Calculated properties

r2SCAN with a full core hole predicts that an O atom (neighbours Zn at 1.89 Å (which has 3 O), Zn at 1.96 Å (4 O), Zn at 2.00 Å (4 O), Zn at 2.04 Å (4 O); 2.74 Å from the defect) at an O vacancy (charge +2; the missing O was bonded to 1 In and 3 Zn; nearest metals Zn at 2.0 Å, Zn at 2.5 Å, In at 2.5 Å, Zn at 2.9 Å and Zn at 3.2 Å) in a-InGaZnO4 at a low density of 4.75 g/cm³ (convolved with a 1 eV broadening function, energies calibrated on the observed peak of ZnO) (remark: such values missed their lab check; a learned potential made the glass) has an onset of the O K-edge absorption (where the cross-section reaches 0.25 Mb) of 531.99 eV, a centroid of the O K-edge absorption (over 528 to 548 eV) of 538.71 eV, a peak energy of the O K-edge absorption (1st of 3 peaks) of 534.2 eV, a peak energy of the O K-edge absorption (2nd of 3 peaks) of 537.1 eV and a peak energy of the O K-edge absorption (3rd of 3 peaks) of 546.9 eV.
LAK with a full core hole on r2SCAN geometries predicts that the mean spectrum of 8 random O atoms in amorphous mixed oxide of indium, gallium and zinc in the atomic proportions 2:1:3 (defect-free, melt-quenched sample 3, broadened by 1 eV, energy scale aligned to the experimental peak of ZnO) (remark: such values missed their lab check; a learned potential made the glass) has an onset of the O K-edge absorption (where the cross-section reaches 0.25 Mb) of 532.14 eV, a centroid of the O K-edge absorption (over 528 to 548 eV) of 538.55 eV, a peak energy of the O K-edge absorption (1st of 2 peaks) of 534.1 eV and a peak energy of the O K-edge absorption (2nd of 2 peaks) of 537.6 eV.
r2SCAN with half a core hole gives an O atom (of a hydroxyl; neighbours In at 2.20 Å (which has 6 O), In at 2.21 Å (5 O); H at 1.002 Å; 1.0 Å from the defect) at interstitial H (charge +1; as a hydroxyl; nearest metals In at 2.4 Å, In at 2.6 Å, Ga at 3.0 Å, In at 3.1 Å and In at 3.3 Å) in amorphous In-Ga-Zn oxide (In:Ga:Zn = 3:2:1) (1 eV broadening, energy scale calibrated to ZnO's measured peak) (remark: such values missed their lab check; a learned potential made the glass) an onset of the O K-edge absorption (where the cross-section reaches 0.25 Mb) of 532.40 eV, a centroid of the O K-edge absorption (over 528 to 548 eV) of 539.80 eV, a peak energy of the O K-edge absorption (1st of 2 peaks) of 533.9 eV and a peak energy of the O K-edge absorption (2nd of 2 peaks) of 540.8 eV.
r2SCAN with a full core hole gives an O atom (neighbours Ga at 1.82 Å (which has 4 O), Ga at 1.93 Å (5 O), Ga at 2.01 Å (5 O)) in amorphous In-Ga oxide (In:Ga = 1:2) (defect-free, quenched sample 5, 1 eV broadening, energy scale calibrated to ZnO's measured peak) (remark: such values missed their lab check; a learned potential made the glass) an onset of the O K-edge absorption (where the cross-section reaches 0.25 Mb) of 532.51 eV, a centroid of the O K-edge absorption (over 528 to 548 eV) of 538.87 eV, a peak energy of the O K-edge absorption (1st of 2 peaks) of 534.3 eV and a peak energy of the O K-edge absorption (2nd of 2 peaks) of 539.0 eV.
LAK with a full core hole on r2SCAN geometries gives an O atom (of a hydroxyl; neighbours Ga at 1.87 Å (which has 4 O), Zn at 2.02 Å (4 O); H at 0.970 Å; 0.97 Å from the defect) at interstitial H (charge +1; as a hydroxyl; nearest metals Ga at 2.5 Å, Zn at 2.5 Å, Zn at 2.6 Å, In at 2.8 Å and Ga at 3.0 Å) in amorphous mixed oxide of indium, gallium and zinc in the atomic proportions 1:2:1 (convolved with a 1 eV broadening function, energies calibrated on the observed peak of ZnO) (remark: such values missed their lab check; a learned potential made the glass) an onset of the O K-edge absorption (where the cross-section reaches 0.25 Mb) of 533.73 eV, a centroid of the O K-edge absorption (over 528 to 548 eV) of 539.50 eV, a peak energy of the O K-edge absorption (1st of 2 peaks) of 536.2 eV and a peak energy of the O K-edge absorption (2nd of 2 peaks) of 539.1 eV.
r2SCAN with half a core hole predicts that an O atom (of a hydroxyl; neighbours Ga at 2.02 Å (which has 5 O), Ga at 2.06 Å (5 O), Zn at 2.06 Å (5 O); H at 0.985 Å; 0.98 Å from the defect) at interstitial H (charge +1; as a hydroxyl; nearest metals Ga at 2.6 Å, Zn at 2.6 Å, Ga at 2.6 Å, Ga at 2.9 Å and Ga at 3.3 Å) in amorphous mixed oxide of indium, gallium and zinc in the atomic proportions 2:3:1 (convolved with a 1 eV broadening function, energies calibrated on the observed peak of ZnO) (remark: such values missed their lab check; a learned potential made the glass) has an onset of the O K-edge absorption (where the cross-section reaches 0.25 Mb) of 534.22 eV, a centroid of the O K-edge absorption (over 528 to 548 eV) of 540.68 eV, a peak energy of the O K-edge absorption (1st of 3 peaks) of 537.7 eV, a peak energy of the O K-edge absorption (2nd of 3 peaks) of 539.6 eV and a peak energy of the O K-edge absorption (3rd of 3 peaks) of 543.1 eV.
r2SCAN with half a core hole gives an O atom (neighbours Zn at 1.86 Å (which has 4 O), Ga at 1.89 Å (5 O), Ga at 1.92 Å (5 O)) in amorphous ternary oxide containing gallium and zinc in a mole ratio of 2 to 1 (defect-free, melt-quenched sample 5, broadened by 1 eV, energy scale aligned to the experimental peak of ZnO) (remark: such values missed their lab check; a learned potential made the glass) an onset of the O K-edge absorption (where the cross-section reaches 0.25 Mb) of 532.58 eV, a centroid of the O K-edge absorption (over 528 to 548 eV) of 539.20 eV, a peak energy of the O K-edge absorption (1st of 3 peaks) of 535.0 eV, a peak energy of the O K-edge absorption (2nd of 3 peaks) of 537.5 eV and a peak energy of the O K-edge absorption (3rd of 3 peaks) of 544.2 eV.
r2SCAN with half a core hole predicts that an O atom (of a hydroxyl; neighbours Zn at 1.97 Å (which has 4 O), Zn at 2.07 Å (4 O), Zn at 2.08 Å (4 O); H at 0.973 Å; 0.97 Å from the defect) at interstitial H (charge +1; as a hydroxyl; nearest metals Zn at 2.5 Å, Zn at 2.5 Å, Zn at 2.5 Å, Zn at 2.8 Å and Zn at 2.8 Å) in amorphous ternary oxide containing gallium and zinc in a mole ratio of 1 to 2 (convolved with a 1 eV broadening function, energies calibrated on the observed peak of ZnO) (remark: such values missed their lab check; a learned potential made the glass) has an onset of the O K-edge absorption (where the cross-section reaches 0.25 Mb) of 534.41 eV, a centroid of the O K-edge absorption (over 528 to 548 eV) of 540.07 eV, a peak energy of the O K-edge absorption (1st of 3 peaks) of 537.2 eV, a peak energy of the O K-edge absorption (2nd of 3 peaks) of 538.8 eV and a peak energy of the O K-edge absorption (3rd of 3 peaks) of 543.9 eV.